Simulation summary

Ba4Cu2O7 (P2_1/c), T = 600 K
functional: DFT-r2SCAN
ω at 50% κph accumulation: 43 cm-1
ω at 90% κph accumulation: 107 cm-1

PdSiSeS2 (C2/m), T = 600 K
functional: r2SCAN+rVV10
ω at 50% κph accumulation: 65 cm-1
ω at 90% κph accumulation: 180 cm-1

AgNb3O8 (Ibam), at 300 K
functional: DFT-r2SCAN
ω at 50% κph accumulation: 122 cm-1
ω at 90% κph accumulation: 548 cm-1

Ba4InNbO8 (Cmmm), T = 300 K
functional: DFT-r2SCAN
ω at 50% κph accumulation: 50 cm-1
ω at 90% κph accumulation: 217 cm-1